Computed values

## trigonal lithium metaniobate, iridium atom occupying a niobium lattice site, sublattice concentration 1/8
PET-OMat-S (machine-learned potential) results
substitution energy: 7.5 eV

## Mg4LaZn8 [C2/m], cadmium atom occupying a magnesium lattice site, sublattice concentration 1/8
PET-OMat-S (machine-learned potential) results
substitution energy: 0.1 eV

## Ca4Cu [Cc], Li substituting for Cu, 1 in 6
optB88-vdW results
remark: doubtful: it includes the strain energy of another functional's geometry
substitution energy: 0.5 eV

## GeSiO4 [Cmmm], bromine atom occupying an oxygen lattice site (next to 1 Ge and 2 Si), sublattice concentration 1/16
MACE-MPA-0 (machine-learned potential) results
substitution energy: 6.1 eV

## Cd3HgSe2Te2 [Cmm2], antimony atom occupying a tellurium lattice site, sublattice concentration 1/8
r²SCAN results
remark: doubtful
substitution energy: 1.6 eV

## ScInN2 [Pm], Ga substituting for In (site 1 of 3), 1 in 6
MS1 results
remark: doubtful: it includes the strain energy of another functional's geometry
substitution energy: -0.3 eV

## Mg2PdAu4Zn [P4/mmm], gallium atom occupying a gold lattice site, sublattice concentration 1/16
r²SCAN results
substitution energy: 0.2 eV

## In6Al2P7Sb [R3m], Pb substituting for In (site 2 of 6), 1 in 18
r²SCAN results
substitution energy: 1.8 eV

## Sr5CaZn6 [C2/m], lanthanum atom occupying a strontium lattice site (site 3 of 3), sublattice concentration 1/15
PBEsol results
substitution energy: -0.4 eV

## δ-Pd2Al3 [P-3m1], thallium atom occupying an aluminum lattice site (11-fold site), sublattice concentration 1/27
PET-OMat-S (machine-learned potential) results
substitution energy: 1.7 eV

## Nb4W2Mo3 [P-3m1], zirconium atom occupying a niobium lattice site (14-fold site), sublattice concentration 1/16
HSE06 results
substitution energy: 0.7 eV

## Hf2ZrIrAu2Al3 [Amm2], Nb substituting for Zr, 1 in 4
r2SCAN+D3(BJ)-ATM results
substitution energy: 1.2 eV

## LuTaO4 [P2/c], P substituting for O (4-fold site), 1 in 16
PBEsol results
substitution energy: 7.6 eV

## WMoS3Se [Pmc21], Sb substituting for S (site 3 of 3), 1 in 12
r2SCAN+D3(BJ) results
substitution energy: 2.8 eV

## BaNi2Cu3 [Cmcm], palladium atom occupying a nickel lattice site, sublattice concentration 1/8
SCAN+rVV10 results
remark: doubtful: it includes the strain energy of another functional's geometry
substitution energy: -0.6 eV

## AgTl3Te2 [P21/c], Cd substituting for Tl (12-fold site), 1 in 12
HSE06 results
substitution energy: 0.9 eV

## ScPt2 [Fddd], nickel atom occupying a platinum lattice site (next to 6 Pt and 6 Sc), sublattice concentration 1/16
PBEsol results
substitution energy: 1.1 eV

## In3Ga5Se4S4 [P1], antimony atom occupying a sulfur lattice site (site 2 of 4), sublattice concentration 1/8
LDA results
remark: doubtful: it includes the strain energy of another functional's geometry
substitution energy: 2.2 eV

## CaTaAs2 [R-3m], phosphorus atom occupying an arsenic lattice site, sublattice concentration 1/14
r²SCAN results
substitution energy: -0.4 eV

## CaTi2O4 [Cmcm], selenium atom occupying an oxygen lattice site (next to 2 Ca and 3 Ti), sublattice concentration 1/24
r²SCAN results
substitution energy: 6.3 eV

## cubic sodium tetraselenophosphate [I-43m], sulfur atom occupying a selenium lattice site, sublattice concentration 1/16
HSE06 results
substitution energy: -0.2 eV

## KSrRhH6 [F-43m], ruthenium atom occupying a rhodium lattice site, sublattice concentration 1/8
PBEsol results
substitution energy: 2.3 eV

## AgZn2GaSe4 [Pm], cobalt atom occupying a gallium lattice site, sublattice concentration 1/4
PBEsol results
remark: doubtful
substitution energy: 1.6 eV

## Ta3NbMo4 [P4/mmm], V substituting for Nb, 1 in 4
PET-OMat-S (machine-learned potential) results
substitution energy: 0.3 eV

## Ru2NiAg [Cmmm], indium atom occupying a silver lattice site, sublattice concentration 1/9
r²SCAN results
substitution energy: -0.8 eV

## β-gallium sesquiselenide [Cc], phosphorus atom occupying a gallium lattice site (site 2 of 2), sublattice concentration 1/12
HSE06 results
substitution energy: 2.6 eV

## pseudobrookite-type dialuminium titanium pentaoxide, zinc atom occupying an aluminum lattice site, sublattice concentration 1/12
r²SCAN results
substitution energy: 6.4 eV

## Ga2S2Te [I41md], Ag substituting for Ga, 1 in 12
r²SCAN results
substitution energy: 2.6 eV

## Ni5SiAs [P4/mmm], germanium atom occupying an arsenic lattice site, sublattice concentration 1/4
PET-MAD-S 1.6 (machine-learned potential) results
substitution energy: 0.3 eV

## W2Ru3Ir3 [P-6m2], Ta substituting for W (site 1 of 2), 1 in 6
MACE-MPA-0 (machine-learned potential) results
substitution energy: -0.8 eV

## delta-AuSn [P63/mmc], magnesium atom occupying a tin lattice site, sublattice concentration 1/16
r²SCAN results
remark: doubtful
substitution energy: -0.8 eV

## La3Rh2C2N3 [I4/mmm], oxygen atom occupying a carbon lattice site, sublattice concentration 1/10
HSE06 results
remark: doubtful: it includes the strain energy of another functional's geometry
substitution energy: -0.2 eV